* In(OH)2(H2O)-OGa(OH)2(H2O) cluster (model of an In-, Ga-, Zn- or Sn-based oxide such as IGZO or ITO) undergoing In-O bond cleavage by HF2⁻ in aqueous solution, 3 further explicit waters, etchant at 1 mol/L, a path on which the metal first binds the new group: ωB97M-V/SMD//B3LYP-D4 (remark: this method missed its lab check; includes the metal's uptake of water; the metal may hold too few waters; forms with a further bridge, which can be much lower, were left out) Gibbs free energy of the product complex relative to the separated reactants at 25 °C -60.0 kJ mol⁻¹
* the aqueous cleavage of the Si-Ge bond of SiH2(GeH3)-GeH3 (a cluster model of SiGe) by HF, 1 further explicit water, etchant at 1 mol/L, associative path: r2SCAN-D4/SMD//B3LYP-D4 (remark: this method missed its lab check; a structure keeps a stray imaginary mode) Gibbs free energy of the product complex relative to the separated reactants at 25 °C -37.3 kJ mol⁻¹
* wet-etch step in which aqueous H2O2 breaks the Y-O bond of the Y2O3 cluster model YF2(H2O)-OY(OH)2(H2O) while keeping its own O-O bond, 3 further explicit waters, etchant at 1 mol/L, a path on which the metal first binds the new group: PBE0-D3(BJ)/SMD//B3LYP-D4 (remark: this method missed its lab check; includes the metal's uptake of water; the metal may hold too few waters; forms with a further bridge, which can be much lower, were left out) Gibbs free energy of the product complex relative to the separated reactants at 25 °C -62.9 kJ mol⁻¹
* Si-Si cleavage by HF2⁻(aq) in silicon modeled as the SiF3-SiF3 cluster, 3 further explicit waters, etchant at 1 mol/L, associative path: LC-ωPBE-D3(BJ)/SMD//B3LYP-D4 (remark: this method missed its lab check) Gibbs free energy of the product complex relative to the separated reactants at 25 °C -175.6 kJ mol⁻¹